Formula & Symmetry & Case & Theory & Remark & Result & experiment \\
\hline
HfZr2V2N5 & #166 & under biaxial strain of +4.5% in the (11-20) plane & PBEsol & - & lattice constant c 38.78 Å; density 8.030 g/cm³; mean distance to the nearest neighbour 2.172 Å; shortest distance from V to its first shell of neighbours 2.093 Å; longest distance from V to its first shell of neighbours 2.315 Å; strain normal to the (11-20) plane -2.920 % & - \\
Re2Cr & #164 & under biaxial strain of +1.2% in the (10-10) plane & PBE & - & lattice constant c 6.640 Å; density 16.45 g/cm³; mean distance to the nearest neighbour 2.670 Å; shortest distance from Cr to its first shell of neighbours 2.670 Å; longest distance from Cr to its first shell of neighbours 2.761 Å; strain normal to the (10-10) plane -1.070 % & - \\
ordered Ga0.5Al0.5Sb & #156 & under biaxial strain of -0.5% in the (10-10) plane & PBEsol & - & lattice constant c 21.12 Å; density 4.929 g/cm³; mean distance to the nearest neighbour 2.644 Å; shortest distance from Ga to its first shell of neighbours 2.633 Å; longest distance from Ga to its first shell of neighbours 2.653 Å; strain normal to the (10-10) plane 0.331 % & - \\
α-quartz SiO2 & P3221 & +1.2% biaxial strain in the (10-10) plane & PBE & - & lattice constant c 5.584 Å; density 2.429 g/cm³; mean distance to the nearest neighbour 1.637 Å; shortest distance from Si to its first shell of neighbours 1.636 Å; longest distance from Si to its first shell of neighbours 1.639 Å & unstrained SiO2 (quartz (low, below 573 C), P3121): a = 4.913, c = 5.404 Å; unstrained SiO2 (β-quartz (low-temperature, trigonal), P3121): density 2.65 g/cm³ (298 K) \\
cesium lead iodide & #140 & under uniaxial strain of +2.4% in the [100] direction & PBEsol & - & lattice constant c 12.67 Å; density 5.058 g/cm³; mean distance to the nearest neighbour 3.307 Å; shortest distance from I to its first shell of neighbours 3.161 Å; longest distance from I to its first shell of neighbours 3.168 Å; mean transverse strain -0.899 % & - \\
CdZnSn2O6 & R3 & +1.5% biaxial strain in the (10-10) plane & LDA & - & lattice constant c 14.43 Å; density 7.056 g/cm³; mean distance to the nearest neighbour 2.050 Å; shortest distance from O to its first shell of neighbours 2.025 Å; longest distance from O to its first shell of neighbours 2.325 Å; strain normal to the (10-10) plane -1.323 % & - \\
Cu2Sb3Sn & Amm2 & at 1.5 GPa & r²SCAN & - & lattice constant c 15.84 Å; mean distance to the nearest neighbour 2.673 Å & - \\
Fe5NiO8 & #166 & under biaxial strain of +0.75% in the (10-10) plane & PBE & not the ground state; doubtful & lattice constant c 14.52 Å & - \\